Simulation summary

Crystal; Case; Theory; Remark; Core-level Hf 4f7/2 binding energy (from the vacuum level of the adsorbate-free surface, calibrated to one measured line) [eV]
bare monoclinic HfO2(-111); "surface Hf atom (bonded to 6 O, and to N of the adsorbate; 0.8 Å below the adsorbate-free surface's top heavy atom; one of 2 alike) beside intact adsorbed Zr(NMe2)4, coverage 0.76 per nm²"; r²SCAN ΔSCF on r²SCAN+rVV10 geometries; "its lab check passed, but had no case like this; its calibration, in a metal, may not carry over; less sure for a transition metal in a compound"; 21.34